Simulation summary

* periclase (magnesium monoxide), Mg monovacancy (VMg), charge -1, spin 1/2, about C4v symmetry, nucleus: Mg with 6 O at 2.01 to 2.22 Å, 2.22 Å from the atom with the most spin: HSE06 (remark: HSE06, which gave the structure, may spread the hole too far; the isotropic part lacks core polarization) smallest-magnitude principal value of the ²⁵Mg hyperfine tensor 3.79 MHz, ²⁵Mg principal hyperfine coupling constant of intermediate magnitude 6.34 MHz, principal value of A(²⁵Mg) with the greatest magnitude 6.34 MHz